First-principles data

At the HSE06 level, Tl4Pt2S2TeSe [Cm] (remark: doubtful) shows a calculated energy band gap of 0.38 eV.